| Formula | Case | Functional | Remark | Result |
|---|---|---|---|---|
| amorphous Ga-Zn oxide (Ga:Zn = 1:1) | Zn atom (bonded to 4 O; to 3 O without the defect; 3.19 Å from the defect) at an O vacancy (charge +2; the missing O was bonded to 2 Ga and 1 Zn; nearest metals Zn at 1.8 Å, Ga at 2.0 Å, Ga at 2.4 Å, Ga at 3.0 Å and Zn at 3.2 Å) | LAK on r²SCAN geometries | such values missed their lab check; a learned potential made the glass | ⁶⁷Zn NQCC (C_Q) 23.2 MHz |
| amorphous phase of In-Ga-Zn-O with 2:1:1 cation stoichiometry | Zn atom (bonded to 4 O; 3.20 Å from the defect) at an O vacancy holding one H (charge -1; as H on metal; the missing O was bonded to 2 In and 1 Ga; nearest metals In at 2.0 Å, In at 2.1 Å, Ga at 2.1 Å, Zn at 2.7 Å and Zn at 3.2 Å) | LAK on r²SCAN geometries | such values missed their lab check; a learned potential made the glass; it may ionize in a larger cell; metals trap two of the electrons, and in HSE06 such forms are almost never as stable as charge +1 | ⁶⁷Zn NQCC (C_Q) 35.1 MHz |
| amorphous phase of In-Ga-Zn-O with 10:1:1 cation stoichiometry | Zn atom (bonded to 4 O at 1.95 to 2.12 Å), defect-free quenched configuration #5 | r²SCAN with semicore states | such values missed their lab check; a learned potential made the glass | ⁶⁷Zn NQCC (C_Q) -25.7 MHz |
| amorphous Ga-Zn-O with Ga:Zn = 1:2 | Zn atom (bonded to 5 O; 3.12 Å from the defect) at interstitial H (charge -1; as a hydroxyl; nearest metals Zn at 2.4 Å, Zn at 2.4 Å, Ga at 2.5 Å, Zn at 2.9 Å and Zn at 3.1 Å) | r2SCAN | such values missed their lab check; a learned potential made the glass; metals trap two of the electrons, and in HSE06 such forms are almost never as stable as charge +1; includes a lasting rearrangement of the glass | ⁶⁷Zn NQCC (C_Q) 15.5 MHz; EFG asymmetry parameter η 0.50 |
| amorphous phase of In-Ga-Zn-O with 1:2:1 cation stoichiometry | Zn atom (bonded to 3 O; to 4 O without the defect; 1.83 Å from the defect) at an O vacancy (charge 0; the missing O was bonded to 1 In, 1 Ga and 1 Zn; nearest metals Ga at 1.6 Å, Zn at 1.8 Å, In at 2.5 Å, Zn at 3.2 Å and Ga at 3.3 Å) | r2SCAN | such values missed their lab check; a learned potential made the glass; the sign means little, as η is near 1 | ⁶⁷Zn NQCC (C_Q) -16.1 MHz; EFG asymmetry parameter η 0.91 |
| amorphous In-Ga-Zn oxide (In:Ga:Zn = 3:1:1) | Zn atom (neighbours O at 1.96, 2.01 and 2.03 Å; H at 1.68 Å; nearest metal In at 3.09 Å; 1.68 Å from the defect) at an O vacancy holding one H (charge -1; as H on metal; the missing O was bonded to 2 In and 2 Zn; nearest metals Zn at 1.9 Å, In at 2.2 Å, In at 2.3 Å, Zn at 2.3 Å and Zn at 3.0 Å) | HSE06 on r²SCAN geometries | such values missed their lab check; a learned potential made the glass; it may ionize in a larger cell; metals trap two of the electrons, and in HSE06 such forms are almost never as stable as charge +1; the sign means little, as η is near 1 | ⁶⁷Zn NQCC (C_Q) -18.4 MHz; EFG asymmetry parameter η 0.90 |
| amorphous phase of In-Ga-Zn-O with 1:1:4 cation stoichiometry | Zn atom (with a share of the trapped electrons; neighbours O at 2.04, 2.05 and 2.11 Å; nearest metal Zn at 2.58 Å; 1.67 Å from the defect) at an O vacancy (charge 0; the missing O was bonded to 3 Zn; nearest metals Zn at 1.6 Å, Zn at 1.7 Å, Zn at 2.1 Å, Zn at 3.0 Å and Zn at 3.0 Å) | HSE06 on r²SCAN geometries | such values missed their lab check; a learned potential made the glass | ⁶⁷Zn NQCC (C_Q) -11.0 MHz; EFG asymmetry parameter η 0.30 |
| amorphous Ga-Zn-O with Ga:Zn = 5:1 | Zn atom (bonded to 5 O; to 4 O without the defect; 3.19 Å from the defect) at interstitial H (charge -1; as a hydroxyl; nearest metals Ga at 2.3 Å, Zn at 2.4 Å, Ga at 2.6 Å, Ga at 3.1 Å and Zn at 3.2 Å) | HSE06 on r²SCAN geometries | such values missed their lab check; a learned potential made the glass; metals trap two of the electrons | ⁶⁷Zn NQCC (C_Q) 13.8 MHz |